RPBE//rev-vdW-DF2 predicts that SiBr2N(CH3)2* → N(CH3)2* + SiBr2* on the Si-terminated TiSi(210) surface (b < c < a) has an activation barrier from the adsorbed reactant of 0.78 eV.